| Formula | Symmetry | Case | Theory | Conduction band minimum below the vacuum level [eV] | experiment |
|---|---|---|---|---|---|
| scheelite-type SrZnF4 (001) surface | - | 8.7 Å thin film | r2SCAN | 2.59 | - |
| Cd2GeSe4 (101) surface | I-42m, No. 121 | 10.5 Å thin film | PBEsol | 4.21 | - |
| MnIrCl6 | C2, No. 5 | ultrathin sheet, 1L | r2SCAN+rVV10 | 6.45 | - |
| corundum-type In2O3 | R-3c | (11-20) surface, 5.5 Å film | HSE06 | 5.17 | In2O3 (Ia-3): electron affinity 4.5 eV |
| lithium scandium tetrafluoride (LiScF4) | I4_1/a, No. 88 | (001) surface plane, 5.0 Å thin film | LDA | 2.60 | - |
| Na2ThP2 (10-11) surface | P-3m1, No. 164 | 10.1 Å thin film | PBEsol | 2.22 | - |
| BeHgS2 (010) surface | Pmn2_1, No. 31 | 7.6 Å thin film | HISS | 3.50 | - |
| Cd2SnGeAs4 (100) surface | I-42m, No. 121 | 11.8 Å thin film | r2SCAN+D3(BJ)-ATM | 4.67 | - |
| Sr2Bi2O2Se3 (010) surface | C2/m, No. 12 | 4.1 Å thin film | PBEsol | 2.90 | - |
| aluminium antimonide (AlSb) | P4_2/mnm, No. 136 | (100) surface plane, 11.2 Å thin film | SOGGA | 4.63 | AlSb (zincblende, F-43m): electron affinity 3.6 eV (300 K) |
| KRhSe2 | P-3m1 | (10-10) surface, 16.5 Å film | HISS+SOC | 2.26 | - |
| Pb2SnS2Se (10-10) surface | P-3m1, No. 164 | 10.9 Å thin film | HSE06 | 3.84 | - |
| Sb2SeTe2 | P2_1/m, No. 11 | ultrathin sheet, 1L | TASK | 3.87 | - |
| B5N4P (100) surface | I-4, No. 82 | 12.1 Å thin film | LDA | 4.65 | - |
| lanthanum orthotantalate (LaTaO4) | Cmc2_1, No. 36 | (110) surface plane, 11.4 Å thin film | N12-SX | 1.07 | - |
| potassium iododichloride (KICl2) | C2/c, No. 15 | (001) surface plane, 8.7 Å thin film | sX-LDA | 3.87 | - |